DFT results

GGA-PBEsol predicts that a slab model of the (11-20) surface of Au2InSn (film thickness ~8 Å, plane indexed on the ordered lattice, Ag replacing the outermost In atoms) has a work function Φ of 4.49 eV.

HSE gives NbW4Mo2(100) (Fmm2) (d_slab = 7.9 Å) a work function Φ of 4.07 eV.